{"formula": "orthorhombic Ni5AlAs2", "sg": "Immm, No. 71", "xc": "DFT-r2SCAN", "interband ε2 (0.5 eV)": 64, "interband ε2 (0.75 eV)": 58, "interband ε2 (1 eV)": 36, "interband ε2 (1.25 eV)": 30, "interband ε2 (1.5 eV)": 23, "interband ε2 (2 eV)": 15}
{"formula": "Ba2LaNbO6", "sg": "Fm-3m", "xc": "DFT-r2SCAN", "shear modulus [GPa]": 46.2, "Young's modulus [GPa]": 124, "Poisson ratio": 0.34, "density [g/cm³]": 6.08, "hydrostatic bulk modulus [GPa]": 133, "universal anisotropy index": 2.2}
{"formula": "ScPtAl5", "sg": "P4/mmm", "xc": "DFT-r2SCAN", "permittivity at 633 nm (ε1)": 6.3, "permittivity at 633 nm (ε2)": 24}
{"formula": "Pd2AuBr6", "sg": "C2/m", "xc": "r²SCAN+rVV10", "electron mass (along b) [m_e]": 0.60, "electron mass (at 7° from the normal to the ab plane) [m_e]": 1.5, "electron mass (at 7° from a) [m_e]": 3.8}
{"formula": "orthorhombic CsTlCu2I4", "sg": "I222, No. 23", "xc": "r²SCAN+rVV10", "electrons per atom (filled shells, Cs 5p)": 6.0, "band centre from the valence band top (filled shells, Cs 5p) [eV]": -7.83, "electrons per atom (filled shells, Tl 6s)": 2.0, "band centre from the valence band top (filled shells, Tl 6s) [eV]": -4.65, "electrons per atom (filled shells, Tl 6p)": 0.9, "electrons per atom (filled shells, Cu 3d)": 9.8}
{"formula": "hexagonal Mg3Pd2CuIn3", "sg": "P-62m, No. 189", "xc": "DFT-r2SCAN", "electrons per atom (filled shells, In 5p)": 2.7, "band centre from the Fermi level (filled shells, In 5p) [eV]": -3.14}
{"formula": "cubic YMgHg2", "sg": "Fm-3m, No. 225", "xc": "DFT-r2SCAN", "unscreened plasma energy of free electrons [eV]": 5.89, "lowest plasmon [eV]": 9.38, "plasmonic quality −ε1/ε2 at 633 nm": 0.53, "sunlight absorbed by an opaque piece [%]": 34, "daylight through a 10 nm film [%]": 23, "mean interband ε2 from 800 to 2500 nm": 29}
{"formula": "rhombohedral SnS2", "sg": "R-3m, No. 166", "xc": "DFT-r2SCAN", "r2SCAN gap without the coupling [eV]": 1.40, "expt.": "SnS2 (P-3m1): band gap 2.2 eV (n-type)"}
{"formula": "orthorhombic Ga5Bi", "sg": "Cmmm, No. 65", "xc": "DFT-r2SCAN", "states at Fermi level with spin-orbit coupling [per eV per atom]": 0.37}
{"formula": "Ba4Ce3O10", "sg": "I4/mmm", "xc": "DFT-r2SCAN", "nearest neighbours (Ce–O) [Å]": 2.22, "nearest neighbours (Ba–O) [Å]": 2.52}
{"formula": "orthorhombic Zr6AgBi", "sg": "Fmmm, No. 69", "xc": "DFT-r2SCAN", "interband ε2 (0.5 eV)": 66, "interband ε2 (0.75 eV)": 43, "interband ε2 (1 eV)": 40, "interband ε2 (1.25 eV)": 31, "interband ε2 (1.5 eV)": 26, "interband ε2 (2 eV)": 21}
{"formula": "monoclinic Ba2Sr3Ga4", "sg": "P2_1/c, No. 14", "xc": "DFT-r2SCAN", "calculated band gap [eV]": 0.00}